Relaxed structures from a DFT study of these cases:
- a Ga vacancy with added 2 H near the interface of Al2O3 on GaN(0001)
- a Ga vacancy near the interface of Al2O3 on GaN(0001)

They can include metastable forms and reference structures, such as a clean host or a free molecule. Learned potentials proposed many of the starting structures, and made any amorphous part.

A periodic cell (Al52Ga74H6N75O79, charge +3), relaxed in r2SCAN:
286
Lattice="11.4785 0 0 -0.4415 11.47 0 -0.3313 -0.3754 23.6772" pbc="T T T"
N 5.59 3.237 0.01
N 0.788 10.09 0.038
N 8.729 2.465 0.117
N 2.522 4.008 0.069
N 10.943 4.792 0.112
N 7.855 5.5 0.064
N 6.531 0.173 0.231
N 0.328 1.693 0.184
N 4.746 6.263 0.178
N 1.679 7.064 0.246
N 6.959 8.553 0.161
N 3.901 9.365 0.183
N 10.036 7.837 0.301
N 9.146 10.895 0.286
Ga 5.147 1.48 0.662
Ga 2.151 2.2 0.679
Ga 7.346 3.741 0.672
Ga 4.299 4.471 0.743
Ga 2.538 10.627 0.724
Ga 8.29 0.737 0.839
Ga 10.469 3.019 0.751
Ga 1.216 5.245 0.778
Ga 9.575 6.011 0.794
Ga 6.547 6.753 0.772
Ga 3.475 7.576 0.803
Ga 0.338 8.361 0.817
Ga 5.661 9.829 0.813
Ga 10.96 11.342 0.781
Ga 8.677 9.091 0.877
N 5.18 1.443 2.667
N 2.108 2.208 2.662
N 10.497 2.982 2.713
N 7.392 3.735 2.687
N 4.303 4.491 2.717
N 1.224 5.266 2.733
N 6.528 6.79 2.741
N 3.436 7.561 2.747
N 2.539 10.623 2.7
N 10.95 11.381 2.734
N 8.28 0.7 2.773
N 9.612 6.022 2.756
N 0.354 8.332 2.76
N 8.72 9.095 2.807
N 5.647 9.857 2.759
Ga 3.424 0.936 3.324
Ga 0.351 1.707 3.338
Ga 5.638 3.213 3.327
Ga 6.505 0.185 3.361
Ga 8.73 2.486 3.364
Ga 2.543 3.976 3.352
Ga 10.944 4.752 3.381
Ga 7.846 5.502 3.36
Ga 4.761 6.272 3.353
Ga 1.673 7.043 3.381
Ga 10.062 7.809 3.379
Ga 6.957 8.571 3.401
Ga 3.868 9.353 3.354
Ga 0.794 10.113 3.38
Ga 9.174 10.889 3.378
N 6.51 0.182 5.315
N 3.413 0.943 5.285
N 0.343 1.71 5.298
N 8.739 2.474 5.324
N 5.64 3.224 5.294
N 2.535 3.988 5.315
N 10.942 4.759 5.339
N 7.852 5.521 5.315
N 4.76 6.289 5.309
N 1.666 7.045 5.329
N 10.062 7.819 5.332
N 6.965 8.59 5.346
N 3.866 9.349 5.305
N 0.777 10.114 5.332
N 9.171 10.886 5.328
Ga 11.375 -0.064 5.932
Ga 5.17 1.446 5.945
Ga 4.308 4.502 5.927
Ga 8.278 0.687 5.958
Ga 2.095 2.207 5.971
Ga 10.504 2.976 5.979
Ga 7.403 3.743 5.953
Ga 1.223 5.272 5.992
Ga 9.615 6.04 5.972
Ga 6.527 6.799 5.953
Ga 3.429 7.566 5.951
Ga 0.351 8.334 5.996
Ga 8.743 9.1 5.972
Ga 5.623 9.869 5.957
Ga 2.538 10.626 5.96
N 11.342 -0.025 7.883
N 8.292 0.666 7.909
N 5.173 1.449 7.886
N 2.096 2.201 7.931
N 10.522 2.957 7.938
N 7.419 3.737 7.897
N 4.318 4.506 7.867
N 9.611 6.025 7.919
N 6.548 6.808 7.893
N 3.437 7.561 7.897
N 0.334 8.195 7.895
N 8.77 9.089 7.921
N 5.641 9.87 7.9
N 2.671 10.66 7.851
N 1.227 5.254 7.959
H 0.125 10.752 8.148
Ga 8.743 2.449 8.548
Ga 5.643 3.23 8.51
Ga 4.78 6.291 8.5
Ga 6.988 8.601 8.529
Ga 6.511 0.195 8.554
Ga 3.408 0.92 8.601
Ga 2.586 3.973 8.559
Ga 10.911 4.752 8.594
Ga 7.849 5.523 8.573
Ga 1.691 7.068 8.6
Ga 10.083 7.802 8.613
Ga 3.851 9.346 8.551
Ga 9.178 10.87 8.592
Ga 0.357 1.693 8.651
H 0.87 9.866 9.715
N 5.638 3.248 10.424
N 4.792 6.311 10.414
N 7.001 8.66 10.45
N 6.495 0.242 10.492
N 3.401 0.914 10.542
N 8.748 2.441 10.479
N 2.611 3.961 10.509
N 7.819 5.525 10.523
N 3.863 9.363 10.479
N 9.232 10.876 10.525
N 0.352 1.624 10.628
N 10.882 4.736 10.556
N 1.708 7.015 10.57
N 10.075 7.742 10.555
N 0.817 9.974 10.73
Ga 1.231 5.202 11.026
Ga 7.396 3.714 11.062
Ga 4.383 4.549 11.088
Ga 6.517 6.863 11.097
Ga 3.497 7.579 11.109
Ga 8.779 9.105 11.122
Ga 5.641 9.916 11.075
Ga 8.28 0.666 11.185
Ga 5.154 1.516 11.173
Ga 2.129 2.204 11.232
Ga 10.477 2.925 11.166
Ga 9.535 6.008 11.304
Ga 0.334 8.175 11.33
Ga 2.579 10.605 11.254
Ga -0.518 11.277 11.344
H 8.323 0.569 12.717
O 1.104 5.03 12.846
O 6.607 7.395 12.843
O 4.804 1.931 12.931
O 7.325 3.353 12.869
O 4.8 4.778 12.91
O 3.906 7.507 12.893
O 9.096 8.964 12.935
O 5.34 10.005 12.877
O 1.835 2.449 13.051
O 10.396 3.002 13.083
O 9.048 6.128 13.142
O -0.242 10.726 13.121
O 2.569 10.831 13.108
O 0.234 7.836 13.196
Al 8.162 7.676 13.695
Al 5.611 3.299 13.752
Al 0.505 3.597 13.812
Al 5.316 8.393 13.827
Al 8.726 2.905 13.905
Al 4.058 6.063 13.924
Al 0.859 6.369 13.977
Al 4.176 10.905 13.956
Al 10.579 9.21 14.117
Al 1.143 11.138 14.351
Al 2.837 2.398 14.542
O 8.662 1.322 14.741
O -0.275 5.218 14.84
O 2.461 6.182 14.758
Al 9.356 5.733 14.932
O 6.976 8.633 14.861
O 5.545 0.489 15.011
O 4.126 3.593 14.982
O 4.273 9.431 14.98
O 5.101 6.863 15.068
O 9.645 7.628 15.108
O 3.057 0.735 15.215
O 0.433 0.777 15.228
O 6.669 2.981 15.218
O 8.981 4.021 15.194
O 0.709 9.603 15.239
O 9.446 10.258 15.238
Al 10.155 0.516 15.396
O 1.367 3.145 15.362
Al 7.036 1.179 15.599
O 7.548 5.958 15.659
Al 7.96 9.655 15.959
Al 6.512 7.328 16.143
Al 7.459 4.235 16.284
Al 4.51 0.851 16.503
Al 2.458 6.518 16.498
Al -0.119 5.117 16.648
O 7.255 11.109 16.572
Al 0.627 2.013 16.661
Al 4.327 3.971 16.713
Al 4.092 9.181 16.672
O 10.317 1.519 16.838
O 0.753 6.607 16.809
O 2.627 8.229 16.854
Al 0.971 9.027 16.889
O 9.755 5.833 16.976
Al 9.609 7.616 17.035
O 7.965 8.284 17.097
O 6.148 1.462 17.21
O 3.8 2.375 17.263
O 5.906 4.541 17.341
O 3.202 5.212 17.418
O 5.337 8.066 17.362
O 10.751 8.906 17.443
O 0.076 3.623 17.532
O 3.986 10.771 17.473
O 8.486 3.842 17.781
Al 7.124 0.374 18.089
O 1.521 1.424 18.15
Al 9.502 2.46 18.051
O 1.545 9.841 18.471
Al 9.053 5.372 18.709
O 8.471 1.186 18.783
Al 3.25 2.308 18.937
O 9.681 7.216 19.02
Al 5.068 7.681 19.07
Al 10.269 9.328 19.114
Al 1.53 -0.029 19.202
Al 5.877 4.641 19.158
O 5.9 10.797 19.266
O -0.635 11.042 19.298
Al 0.303 3.476 19.391
O 2.137 3.679 19.403
Al 2.913 5.331 19.375
O 4.639 6.012 19.425
O 1.644 6.645 19.44
O 8.683 10.132 19.392
Al 4.089 10.657 19.369
O 10.541 2.215 19.495
O 10.679 4.957 19.507
O 3.743 8.815 19.453
O 3.389 0.606 19.614
Al 9.857 0.512 19.69
O 4.804 3.271 19.652
O 7.508 5.21 19.706
Al 1.933 8.448 19.651
Al -0.215 6.679 19.839
Al 7.107 9.689 19.873
O 6.495 8.093 19.95
O 0.097 8.517 20.093
O 1.573 -0.284 21.141
O 0.519 3.604 21.326
O 3.026 5.159 21.312
O 3.977 10.627 21.339
O 9.321 0.641 21.427
O 6.707 2.066 21.372
Al 5.219 2.941 21.495
O 2.027 8.639 21.479
O 3.418 2.291 21.574
O 8.936 3.858 21.588
O 5.791 4.757 21.564
Al 7.583 5.128 21.62
O 10.785 6.334 21.583
Al 3.162 0.459 21.657
O 8.009 6.909 21.745
O 7.227 9.758 21.651
Al 2.228 3.646 21.832
O 4.828 7.638 21.761
O 10.017 9.266 21.765
Al 0.465 9.588 21.754
Al 8.335 2.133 21.893
Al 10.591 4.526 21.88
Al 6.623 8.066 21.88
Al 4.47 5.895 21.979
Al 3.658 9.001 21.99
Al 9.617 7.532 22.143
Al 8.753 10.481 22.134
H -0.025 1.299 22.839
H 6.23 -0.23 22.885
H 1.346 6.718 22.901
N 3.086 0.513 23.653

A periodic cell (Al52Ga74H6N75O79, charge +3), relaxed in r2SCAN:
286
Lattice="11.4785 0 0 -0.4415 11.47 0 -0.3313 -0.3754 23.6772" pbc="T T T"
N 5.596 3.235 0.009
N 8.734 2.46 0.108
N 2.526 4.006 0.065
N 10.947 4.787 0.105
N 7.857 5.496 0.058
N 0.793 10.087 0.056
N 6.538 0.169 0.221
N 0.332 1.687 0.189
N 4.749 6.26 0.172
N 6.963 8.547 0.154
N 3.904 9.364 0.188
N 1.68 7.063 0.255
N 10.044 7.831 0.304
N 9.153 10.892 0.29
Ga 5.159 1.476 0.651
Ga 2.158 2.2 0.672
Ga 10.471 3.016 0.743
Ga 7.353 3.735 0.663
Ga 4.306 4.466 0.736
Ga 2.549 10.626 0.719
Ga 8.293 0.735 0.831
Ga 1.219 5.237 0.771
Ga 9.578 5.999 0.785
Ga 6.551 6.746 0.765
Ga 3.482 7.569 0.796
Ga 0.34 8.352 0.821
Ga 5.671 9.825 0.805
Ga 10.961 11.341 0.779
Ga 8.679 9.083 0.869
N 5.188 1.444 2.657
N 2.11 2.21 2.652
N 10.496 2.98 2.706
N 7.396 3.733 2.679
N 4.305 4.49 2.715
N 1.223 5.262 2.726
N 9.611 6.015 2.747
N 6.529 6.788 2.736
N 3.439 7.558 2.741
N 2.544 10.624 2.732
N 8.281 0.7 2.767
N 0.354 8.336 2.796
N 8.717 9.091 2.797
N 5.653 9.858 2.751
N 10.953 11.378 2.764
Ga 3.435 0.961 3.309
Ga 0.357 1.725 3.328
Ga 5.642 3.217 3.316
Ga 2.546 3.98 3.344
Ga 7.842 5.498 3.35
Ga 4.764 6.269 3.348
Ga 3.887 9.34 3.341
Ga 0.798 10.117 3.289
Ga 6.506 0.185 3.35
Ga 8.731 2.486 3.356
Ga 10.942 4.753 3.371
Ga 1.687 7.028 3.369
Ga 10.039 7.799 3.366
Ga 6.955 8.567 3.392
Ga 9.156 10.881 3.369
N 6.501 0.182 5.309
N 3.43 0.973 5.267
N 0.345 1.739 5.281
N 8.738 2.473 5.321
N 5.645 3.232 5.287
N 2.542 3.983 5.31
N 10.941 4.765 5.333
N 7.841 5.515 5.309
N 4.757 6.289 5.307
N 1.68 7.019 5.315
N 10.03 7.799 5.314
N 6.968 8.583 5.34
N 3.89 9.334 5.29
N 9.139 10.881 5.313
N 0.773 10.112 5.591
Ga 5.189 1.464 5.938
Ga 7.404 3.739 5.947
Ga 4.312 4.502 5.921
Ga 6.525 6.793 5.948
Ga 2.684 10.672 5.932
Ga 11.271 0.033 5.959
Ga 8.262 0.69 5.953
Ga 2.099 2.212 5.97
Ga 10.499 2.991 5.973
Ga 1.23 5.247 5.987
Ga 9.594 6.018 5.965
Ga 3.433 7.559 5.95
Ga 0.307 8.183 5.975
Ga 8.737 9.092 5.971
Ga 5.646 9.86 5.951
H 0.792 10.128 6.637
N 2.71 10.688 7.828
N 11.262 0.051 7.857
N 8.28 0.668 7.906
N 5.182 1.461 7.882
N 2.098 2.211 7.928
N 10.517 2.968 7.933
N 7.417 3.735 7.896
N 4.318 4.511 7.865
N 9.597 6.011 7.913
N 6.542 6.808 7.89
N 3.43 7.566 7.895
N 0.306 8.141 7.875
N 8.758 9.086 7.919
N 5.636 9.871 7.896
N 1.224 5.256 7.956
Ga 8.745 2.445 8.545
Ga 5.64 3.239 8.513
Ga 4.773 6.296 8.499
Ga 6.979 8.599 8.53
Ga 6.501 0.189 8.554
Ga 3.408 0.931 8.599
Ga 2.586 3.979 8.56
Ga 10.914 4.761 8.596
Ga 7.839 5.523 8.574
Ga 1.691 7.071 8.604
Ga 10.068 7.794 8.612
Ga 3.844 9.348 8.552
Ga 9.206 10.861 8.594
Ga 0.365 1.666 8.654
H 0.805 9.939 9.672
N 5.632 3.255 10.426
N 4.782 6.319 10.413
N 6.482 0.245 10.491
N 3.396 0.924 10.537
N 8.743 2.448 10.477
N 2.605 3.97 10.508
N 7.811 5.531 10.523
N 6.987 8.664 10.45
N 3.85 9.369 10.476
N 9.213 10.883 10.53
N 0.349 1.634 10.631
N 10.877 4.746 10.555
N 1.7 7.024 10.567
N 10.061 7.748 10.55
N 0.798 9.992 10.695
Ga 1.227 5.209 11.024
Ga 7.392 3.719 11.062
Ga 4.378 4.556 11.087
Ga 6.507 6.864 11.095
Ga 3.489 7.584 11.108
Ga 8.767 9.108 11.121
Ga 5.628 9.917 11.074
Ga 8.272 0.67 11.172
Ga 5.149 1.521 11.171
Ga 2.125 2.212 11.23
Ga 10.476 2.932 11.162
Ga 2.559 10.613 11.233
Ga 9.528 6.014 11.301
Ga 0.324 8.191 11.307
Ga -0.529 11.285 11.335
H 8.283 0.596 12.711
O 1.104 5.035 12.844
O 6.598 7.402 12.841
O 4.807 1.93 12.932
O 7.323 3.363 12.869
O 4.792 4.782 12.911
O 3.897 7.514 12.893
O 9.085 8.966 12.933
O 5.33 10.013 12.876
O 1.835 2.457 13.052
O 10.394 3.01 13.08
O 9.039 6.13 13.14
O -0.251 10.727 13.113
O 2.556 10.834 13.091
O 0.228 7.844 13.18
Al 8.153 7.677 13.692
Al 5.609 3.304 13.752
Al 0.504 3.603 13.81
Al 5.306 8.401 13.825
Al 8.725 2.91 13.9
Al 4.049 6.071 13.923
Al 0.853 6.378 13.967
Al 4.16 10.916 13.952
Al 10.574 9.209 14.107
Al 1.137 11.137 14.336
Al 2.833 2.399 14.544
O 8.663 1.321 14.729
O -0.278 5.223 14.835
O 2.453 6.189 14.758
Al 9.352 5.736 14.928
O 6.971 8.636 14.861
O 5.548 0.488 15.007
O 4.126 3.591 14.981
O 4.261 9.439 14.977
O 5.095 6.869 15.066
O 9.646 7.629 15.104
O 3.063 0.73 15.201
O 0.434 0.778 15.219
O 6.672 2.98 15.216
O 8.983 4.022 15.193
O 0.708 9.606 15.232
O 9.446 10.255 15.234
Al 10.155 0.513 15.387
O 1.364 3.147 15.363
Al 7.038 1.178 15.595
O 7.543 5.957 15.653
Al 7.961 9.654 15.957
Al 6.509 7.329 16.139
Al 7.461 4.234 16.284
Al 4.513 0.849 16.5
Al 2.449 6.514 16.5
Al -0.128 5.107 16.643
O 7.259 11.112 16.569
Al 0.623 2.008 16.657
Al 4.329 3.97 16.712
Al 4.087 9.178 16.669
O 10.314 1.507 16.834
O 0.75 6.585 16.828
O 2.619 8.228 16.852
Al 0.973 9.045 16.887
O 9.749 5.832 16.972
Al 9.613 7.616 17.031
O 7.967 8.283 17.094
O 6.149 1.46 17.208
O 3.801 2.372 17.257
O 5.909 4.54 17.34
O 3.207 5.212 17.416
O 5.335 8.067 17.359
O 10.756 8.907 17.439
O 0.057 3.61 17.528
O 3.986 10.77 17.47
O 8.488 3.838 17.78
Al 9.511 2.46 18.047
Al 7.128 0.374 18.087
O 1.521 1.42 18.144
O 1.549 9.845 18.472
Al 9.055 5.37 18.705
O 8.475 1.186 18.781
Al 3.25 2.306 18.93
O 9.688 7.218 19.016
Al 5.069 7.681 19.068
Al 10.273 9.323 19.112
Al 1.532 -0.028 19.203
Al 5.88 4.641 19.157
O 5.903 10.796 19.264
O -0.631 11.038 19.299
Al 0.304 3.473 19.389
O 2.137 3.678 19.391
Al 2.917 5.329 19.372
O 4.642 6.011 19.423
O 1.65 6.645 19.443
O 8.686 10.128 19.39
Al 4.091 10.656 19.366
O 10.546 2.21 19.495
O 10.682 4.956 19.502
O 3.744 8.814 19.451
O 3.388 0.605 19.613
O 4.805 3.269 19.646
Al 9.86 0.508 19.687
O 7.511 5.211 19.703
Al 1.935 8.448 19.651
Al -0.209 6.676 19.834
O 6.497 8.092 19.949
Al 7.11 9.688 19.872
O 0.102 8.516 20.091
O 1.574 -0.285 21.146
O 0.525 3.602 21.321
O 3.031 5.153 21.307
O 3.979 10.625 21.337
O 9.326 0.636 21.425
O 6.712 2.065 21.364
Al 5.223 2.938 21.487
O 2.03 8.639 21.482
O 3.423 2.289 21.572
O 8.941 3.855 21.581
O 5.795 4.754 21.557
Al 7.588 5.124 21.618
O 10.792 6.331 21.58
O 7.236 9.753 21.65
Al 3.166 0.457 21.657
O 8.017 6.906 21.742
Al 2.232 3.644 21.833
O 4.83 7.636 21.758
O 10.028 9.263 21.773
Al 0.469 9.586 21.757
Al 8.34 2.129 21.887
Al 10.597 4.522 21.877
Al 6.628 8.062 21.877
Al 4.473 5.892 21.975
Al 3.662 8.999 21.992
Al 9.625 7.526 22.145
Al 8.761 10.478 22.136
H -0.025 1.284 22.844
H 6.239 -0.237 22.876
H 1.338 6.723 22.91
N 3.091 0.51 23.654

A periodic cell (Al52Ga74H6N75O79, charge +1, net moment 2 μB), relaxed in r2SCAN:
286
Lattice="11.4785 0 0 -0.4415 11.47 0 -0.3313 -0.3754 23.6772" pbc="T T T"
N 7.856 5.507 0.041
N 0.789 10.097 0.038
N 8.735 2.467 0.108
N 2.521 4.016 0.078
N 10.948 4.796 0.123
N 6.534 0.181 0.227
N 0.331 1.697 0.188
N 4.743 6.274 0.168
N 6.957 8.562 0.15
N 3.9 9.374 0.19
N 1.679 7.072 0.252
N 10.041 7.841 0.294
N 9.149 10.897 0.286
Ga 5.156 1.494 0.665
Ga 2.154 2.206 0.69
Ga 7.35 3.748 0.669
Ga 4.307 4.478 0.747
Ga 2.54 10.637 0.738
Ga 8.293 0.743 0.842
Ga 10.468 3.02 0.76
Ga 1.219 5.252 0.796
Ga 9.57 6.012 0.799
Ga 6.55 6.758 0.769
Ga 3.477 7.581 0.812
Ga 0.337 8.366 0.829
Ga 5.665 9.838 0.82
Ga 10.961 11.347 0.79
Ga 8.677 9.091 0.878
N 5.182 1.454 2.658
N 2.109 2.217 2.663
N 10.495 2.985 2.715
N 7.391 3.739 2.673
N 4.302 4.501 2.713
N 1.222 5.274 2.742
N 6.524 6.797 2.732
N 2.536 10.634 2.71
N 10.948 11.386 2.739
N 8.279 0.704 2.772
N 9.606 6.024 2.752
N 3.431 7.572 2.753
N 0.348 8.341 2.771
N 8.715 9.098 2.803
N 5.645 9.866 2.76
Ga 3.429 0.954 3.325
Ga 0.35 1.716 3.336
Ga 5.636 3.227 3.325
Ga 6.501 0.196 3.359
Ga 8.721 2.496 3.361
Ga 2.544 3.989 3.352
Ga 10.936 4.76 3.379
Ga 7.833 5.508 3.353
Ga 4.757 6.283 3.352
Ga 1.669 7.052 3.385
Ga 10.048 7.81 3.378
Ga 6.949 8.577 3.399
Ga 3.867 9.365 3.357
Ga 0.79 10.123 3.385
Ga 9.166 10.892 3.376
N 6.509 0.19 5.314
N 3.421 0.956 5.29
N 0.347 1.714 5.298
N 8.736 2.476 5.324
N 5.638 3.236 5.291
N 2.534 3.996 5.318
N 10.937 4.759 5.339
N 7.84 5.524 5.31
N 4.749 6.302 5.312
N 1.656 7.053 5.341
N 10.053 7.813 5.335
N 6.958 8.595 5.347
N 3.862 9.364 5.316
N 9.168 10.883 5.328
N 0.78 10.116 5.353
Ga 11.377 -0.067 5.922
Ga 8.28 0.689 5.949
Ga 5.184 1.462 5.938
Ga 7.402 3.745 5.944
Ga 4.31 4.51 5.92
Ga 6.522 6.801 5.944
Ga 3.424 7.576 5.946
Ga 2.551 10.649 5.921
Ga 2.101 2.215 5.962
Ga 10.503 2.973 5.967
Ga 1.218 5.268 5.983
Ga 9.6 6.027 5.957
Ga 0.332 8.326 5.952
Ga 8.736 9.095 5.962
Ga 5.629 9.878 5.952
N 11.235 0.078 7.853
N 8.279 0.674 7.909
N 5.178 1.467 7.89
N 2.099 2.215 7.934
N 10.511 2.963 7.936
N 7.411 3.741 7.896
N 4.307 4.522 7.868
N 9.592 6.015 7.913
N 6.532 6.817 7.893
N 3.412 7.586 7.904
N 0.3 8.238 7.922
N 8.755 9.086 7.921
N 5.62 9.888 7.906
N 2.618 10.688 7.881
N 1.208 5.272 7.962
H 1.685 10.475 8.226
H 0.454 9.174 8.291
Ga 8.73 2.456 8.539
Ga 5.634 3.249 8.501
Ga 2.57 3.997 8.545
Ga 4.762 6.307 8.489
Ga 6.963 8.616 8.513
Ga 6.497 0.209 8.556
Ga 3.441 0.988 8.601
Ga 0.367 1.721 8.649
Ga 10.898 4.76 8.584
Ga 7.828 5.525 8.556
Ga 1.687 7.046 8.6
Ga 10.011 7.764 8.607
Ga 3.87 9.354 8.555
Ga 9.148 10.862 8.589
N 5.624 3.26 10.425
N 4.772 6.329 10.411
N 6.986 8.668 10.445
N 6.475 0.253 10.502
N 3.391 0.928 10.548
N 8.732 2.452 10.476
N 2.596 3.976 10.507
N 7.805 5.532 10.518
N 3.842 9.38 10.487
N 9.2 10.884 10.523
N 0.343 1.652 10.628
N 10.869 4.748 10.557
N 1.689 7.028 10.573
N 10.057 7.744 10.552
N 0.794 9.995 10.915
Ga 1.219 5.207 11.019
Ga 7.382 3.72 11.052
Ga 4.374 4.563 11.073
Ga 6.505 6.869 11.073
Ga 3.483 7.589 11.105
Ga 8.767 9.106 11.11
Ga 5.637 9.922 11.062
Ga 8.261 0.678 11.181
Ga 5.146 1.533 11.177
Ga 2.126 2.221 11.227
Ga 10.458 2.941 11.15
Ga -0.119 -0.148 11.286
Ga 9.518 6.008 11.29
Ga 0.312 8.171 11.324
Ga 2.578 10.627 11.266
H 8.316 0.598 12.711
O 1.094 5.024 12.846
O 6.597 7.385 12.833
O 4.789 1.955 12.94
O 7.311 3.372 12.872
O 4.774 4.786 12.91
O 3.886 7.509 12.898
O 9.091 8.962 12.93
O 5.357 9.986 12.877
O 1.828 2.454 13.057
O 10.381 3.002 13.079
O 9.037 6.127 13.144
O -0.216 10.712 13.072
O 2.599 10.863 13.137
O 0.217 7.827 13.211
Al 5.598 3.32 13.749
Al 8.151 7.672 13.675
Al 0.49 3.588 13.805
Al 5.313 8.368 13.817
Al 8.712 2.908 13.893
Al 4.031 6.063 13.928
Al 4.211 10.874 13.95
Al 0.839 6.356 13.975
Al 10.575 9.184 14.108
Al 1.158 11.169 14.339
Al 2.831 2.422 14.548
O 8.634 1.332 14.746
O -0.296 5.213 14.837
O 2.436 6.19 14.77
Al 9.338 5.733 14.933
O 6.974 8.619 14.855
O 5.512 0.491 15.017
O 4.112 3.619 14.998
O 4.281 9.414 14.984
O 0.388 0.799 15.143
O 5.095 6.853 15.062
O 9.652 7.63 15.11
O 6.642 2.987 15.228
O 8.969 4.014 15.193
O 0.707 9.646 15.236
O 9.44 10.253 15.211
O 3.004 0.777 15.263
Al 10.122 0.512 15.376
O 1.346 3.156 15.368
Al 7.009 1.184 15.598
O 7.533 5.947 15.655
Al 7.959 9.646 15.948
Al 6.505 7.32 16.138
Al 7.454 4.227 16.298
Al 4.481 0.856 16.515
Al 2.423 6.506 16.515
Al 0.616 1.979 16.638
Al -0.157 5.069 16.645
O 7.248 11.102 16.556
Al 4.339 3.98 16.732
Al 4.075 9.167 16.675
O 10.317 1.451 16.842
O 2.586 8.232 16.839
O 0.739 6.519 16.872
Al 0.974 9.109 16.896
O 9.729 5.829 16.962
Al 9.619 7.614 17.037
O 7.968 8.277 17.087
O 6.139 1.449 17.212
O 3.809 2.389 17.291
O 5.917 4.54 17.372
O 3.221 5.227 17.422
O 5.327 8.055 17.355
O 10.763 8.915 17.436
O -0.012 3.56 17.517
O 3.971 10.764 17.463
O 8.496 3.827 17.78
Al 9.552 2.467 18.034
Al 7.139 0.375 18.083
O 1.498 1.391 18.108
O 1.551 9.863 18.477
Al 9.054 5.366 18.703
O 8.487 1.195 18.762
Al 3.307 2.337 18.984
O 9.693 7.23 19.001
Al 5.066 7.685 19.072
Al 10.264 9.318 19.12
Al 1.525 -0.011 19.206
Al 5.888 4.651 19.203
O 5.899 10.802 19.254
O -0.637 11.031 19.314
Al 0.304 3.476 19.393
O 2.129 3.684 19.356
Al 2.919 5.331 19.379
O 4.64 6.019 19.428
O 3.74 8.821 19.424
O 8.673 10.131 19.356
Al 4.084 10.663 19.365
O 10.556 2.205 19.509
O 10.702 4.969 19.453
O 1.663 6.653 19.451
O 3.389 0.616 19.601
Al 9.854 0.51 19.685
O 4.808 3.282 19.675
O 7.529 5.22 19.709
Al 1.936 8.456 19.654
Al -0.202 6.677 19.822
O 6.495 8.101 19.941
Al 7.105 9.696 19.87
O 0.106 8.513 20.082
O 1.574 -0.271 21.139
O 6.724 2.09 21.346
O 0.528 3.63 21.315
O 3.034 5.149 21.304
O 3.971 10.631 21.326
O 9.316 0.638 21.417
O 5.8 4.781 21.535
O 2.032 8.657 21.474
O 3.398 2.297 21.55
Al 5.235 2.949 21.556
O 8.955 3.866 21.581
O 10.779 6.328 21.561
O 7.232 9.768 21.64
Al 3.158 0.467 21.674
Al 7.596 5.141 21.651
O 8.017 6.929 21.73
O 4.823 7.652 21.745
O 10.019 9.272 21.744
Al 0.468 9.601 21.764
Al 8.34 2.141 21.895
Al 2.228 3.653 21.864
Al 10.6 4.528 21.916
Al 6.625 8.077 21.888
Al 4.471 5.906 21.981
Al 3.658 9.012 22.012
Al 9.623 7.535 22.144
Al 8.756 10.486 22.143
H -0.024 1.3 22.843
H 6.238 -0.224 22.883
H 1.343 6.724 22.908
N 5.255 2.876 23.65
N 3.088 0.521 23.65
